Sc2Cu4AlGa5 (Cmmm) / mBEEF (remark: doubtful: it includes the strain energy of another functional's geometry) / alloy formation enthalpy from the P6/mmm parent compounds ScCu2Al3 and ScCu2Ga3 -8.012 meV atom⁻¹
Sc2Cu4Al5Ga (Cmmm) / optB86b-vdW (remark: doubtful: it includes the strain energy of another functional's geometry) / alloy formation enthalpy from the P6/mmm parent compounds ScCu2Al3 and ScCu2Ga3 -6.274 meV atom⁻¹